Sc3AsS2 (space group P-3m1) | SOGGA | density of states N(E) averaged over approximately E_F ± 0.4 eV 0.410 states/eV per atom
Pt6Cu5Al(0 1 0) surface (space group Cmmm), 5.9 Å thick film | DFT (LDA) | density of states N(E) averaged over approximately E_F ± 0.2 eV 0.654 states/eV per atom
Cd3Zn4O7 (space group Cm), Ni substituting for Zn (site 4 of 4), 1 in 8 | DFT-PBEsol (remark: doubtful: it relaxed to a cell whose proportions differ from the given one's by over 8%) | cell spin magnetic moment 2.163 μB | maximum atom-resolved spin moment 1.562 μB
GdCrO4 (space group I41/amd), (110) surface, 5.1 Å film | PBEsol+SOC | surface formation energy 0.72 J/m^2
Pd3Se2(0001) surface (space group R32), 10.4 Å thick film | DFT-r2SCAN | E_vac − E_F 5.25 eV
ZrTiSe4 (space group P2/m) | r2SCAN+D3(BJ) | a-axis length 6.089 Å | b-axis length 3.668 Å | lattice parameter c 6.360 Å
TaCo(10-10) surface (space group P63/mmc), 8.6 Å thick film | DFT-HSE06 | density of states N(E) averaged over approximately E_F ± 0.2 eV 0.700 states/eV per atom
BaSr2In3(1 1 0) surface (space group P4/mmm), 8.6 Å thick film | r2SCAN+SOC | surface formation energy 0.56 J/m^2
SrLaSi4(1 0 0) surface (space group I-4m2), 4.4 Å thick film | DFT-HSE06 | density of states N(E) averaged over approximately E_F ± 0.2 eV 0.514 states/eV per atom
Y2Pt3AlSi4 (space group P-4m2), scandium-for-yttrium substitution, 1/8 substitution | DFT-HSE06 | density of states N(E) averaged over approximately E_F ± 0.4 eV 0.224 states/eV per atom
ScNbO4(0 1 0) surface (space group C2/c), 15.7 Å thick film | DFT-r2SCAN (remark: doubtful: the cells may differ in a second way, such as a distortion that only some of them made, so their differences needn't come from the stated change) | CBM depth below vacuum 3.38 eV
TaB (space group Cmcm), niobium-for-tantalum substitution, dopant: Nb, 7.14% | r2SCAN+D3(BJ) | density of states N(E) averaged over approximately E_F ± 0.4 eV 0.198 states/eV per atom